| Compound | Case | Method | Remark | Result |
|---|---|---|---|---|
| otherwise H-covered Si(001)-2×1 | band of the bend of GeH bonded to Ge and two Si (2 modes per cell) at the reacting site after the step GeH4(g) → GeH3* + H* (at the two atoms of one dimer (bare Ge and bare Ge)), 2.4 nm² cell | r2SCAN+rVV10 | not checked against measurements; this method's intensities are noisy on Si and Ge, and weak ones by twofold or more; the product may have lower forms | out-of-plane IR intensity per cell 0.4 km/mol |
| (101) surface of α-cristobalite SiO2 with 4.9 Q³ silanols/nm² | band of the umbrella of CH3 bonded to N (4 modes per cell) at the reacting site before the step O-Hf(C5H5)(NMe2)2* → O-HfH(C5H5)(NMe2)* + MeN=CH2 (earlier: HfCp(NMe2)3 binds at O-H and loses NMe2 as HNMe2), slab model with a cell area of 1.6 nm² | r2SCAN+rVV10 | not checked against measurements | out-of-plane IR intensity per cell 0.3 km/mol |
| clean (0001) surface of the β polymorph of Si3N4 | band of the antisymmetric C-H stretch of CH2 bonded to C and N (one mode per cell) at the reacting site after the step Hf(NEtMe)4 → Hf(NEtMe)3* + NEtMe*, slab model with a cell area of 1.5 nm² | DFT (PBEsol) | not checked against measurements; the product may have lower forms; rough, from few k-points | integrated IR absorption intensity per cell, summed over both in-plane polarisations 55 km/mol |